DFT results

crystal & symmetry & system & theory & result \\
\hline
RhS2 & Pa-3 & - & PBEsol & computed band gap 0.00 eV \\
GaTe & - & nanosheet & PBEsol & ionization potential 5.34 eV \\